BaSi2P2 [P42mc] by r²SCAN -> enthalpy of formation -0.71 eV per atom
BNaS2 [R-3c, #167] by r²SCAN -> enthalpy of formation -0.91 eV per atom
AgCuHgS4Sn [I-4, #82] by r²SCAN -> enthalpy of formation -0.35 eV per atom
As4CdMgSi2 [I-4, #82] by r²SCAN -> enthalpy of formation -0.31 eV per atom
AsBO3 [P21/c, #14] by r²SCAN+rVV10 -> enthalpy of formation -1.90 eV per atom
KBiS2 [R-3m] by r²SCAN+rVV10 -> enthalpy of formation -0.95 eV per atom
FeNi2O12P3Sr [Imma, #74] by r²SCAN+U -> enthalpy of formation -2.38 eV per atom
AlCu2InSSe3 [P1, #1] by r²SCAN -> enthalpy of formation -0.69 eV per atom
ClO3SeTb [Pnma, #62] by r²SCAN -> enthalpy of formation -2.23 eV per atom
Ba4Cl2N4W [P21/m, #11] by r²SCAN+rVV10 -> enthalpy of formation -1.71 eV per atom
O6SbSrTa [P-31c, #163] by r²SCAN -> enthalpy of formation -2.63 eV per atom
CrS3V [P21/m, #11] by r²SCAN -> enthalpy of formation -1.13 eV per atom
Ba4O10Ti3 [I4/mmm, #139] by r²SCAN -> enthalpy of formation -3.35 eV per atom
Cr2MnS4 [C2/m, #12] by r²SCAN -> enthalpy of formation -1.08 eV per atom
CuHg2GaSe4 [I-42m] by r²SCAN+rVV10 -> enthalpy of formation -0.38 eV per atom
K2Mn2O15Si4Zn4 [Imm2, #44] by r²SCAN+U -> enthalpy of formation -2.46 eV per atom
LaYO3 [Imma] by r²SCAN -> enthalpy of formation -3.72 eV per atom
SmMnO3 [Pnma] by r²SCAN+U -> enthalpy of formation -3.01 eV per atom
CuNiP2O7 [C2] by r²SCAN+U -> enthalpy of formation -1.99 eV per atom
brannerite-type CdO6V2 by r²SCAN -> enthalpy of formation -2.30 eV per atom
Ca2In2O5 [Pnma] by r²SCAN -> enthalpy of formation -2.41 eV per atom
MgZnF4 [Pnc2] by r²SCAN -> enthalpy of formation -3.21 eV per atom
Mg2InPN4 [Pmn21] by r²SCAN -> enthalpy of formation -0.86 eV per atom
MnPdO4 [C2/m] by r²SCAN+U+rVV10 -> enthalpy of formation -1.12 eV per atom
Co3H2K2O10V2 [C2/m, #12] by r²SCAN+U -> enthalpy of formation -1.88 eV per atom
Ag2F6Pt [R-3, #148] by r²SCAN+rVV10 -> enthalpy of formation -1.45 eV per atom
GeO9V3 [Cc, #9] by r²SCAN+U -> enthalpy of formation -2.19 eV per atom
OTi6 [P-31m, #162] by r²SCAN -> enthalpy of formation -0.88 eV per atom
BaSrMgS3 [Pnma] by r²SCAN+rVV10 -> enthalpy of formation -2.18 eV per atom
cubic double perovskite Ba2O6ScTa by r²SCAN -> enthalpy of formation -3.50 eV per atom
Ge2O6Zr [C2/c, #15] by r²SCAN -> enthalpy of formation -2.40 eV per atom
Ba2IP7 [P21/m, #11] by r²SCAN+rVV10 -> enthalpy of formation -0.88 eV per atom